- AlAs2Ga3N2 (P3m1): DFT-PBEsol volume per atom 17 A^3/atom
- Cs2TeO4 (I-42m): r2SCAN+D3(BJ)-ATM E_form -1.5 eV per atom
- AgAuCl6 (P312): DFT-HSE06 electron band mass 0.97 mₑ
- Cs2RbIrH6 (Fm-3m): DFT-PBEsol (remark: doubtful) directionally averaged hole effective mass (harmonic mean) 7.494 mₑ
- FrBe2BO3F2 (R32), +2% biaxial strain in the (0001) plane: DFT-HSE06 calculated band-gap energy 7.4 eV
- Zr2InS (R3m): DFT-PBEsol single-crystal elastic constant C13 92.10 GPa, single-crystal elastic constant C33 171.8 GPa, single-crystal elastic constant C44 80.77 GPa, orientationally averaged unscreened plasma frequency 3.566 eV, bare in-plane plasma frequency ω_p,ab 4.061 eV, bare c-axis plasma frequency ω_p,c 2.272 eV
- AgF2Na (R-3m): DFT-PBEsol E_form -1.8 eV per atom
- Al2CaSe4 (I422): DFT-HSE06 calculated lowest direct band-gap energy E_dir 3.840 eV
- AsBaLuO6Sr (F-43m): DFT-PBEsol calculated lowest direct band-gap energy E_dir 3.382 eV
- S3Sc2 (R-3), external pressure of 0.5 GPa: r2SCAN+D3(BJ) static relative permittivity 18
- Co2FeIn4 (I4/mmm): DFT-r2SCAN (remark: doubtful) K_0 78 GPa
- MnRuSi2Y (I-4m2): DFT-HSE06 volume per atom 16 A^3/atom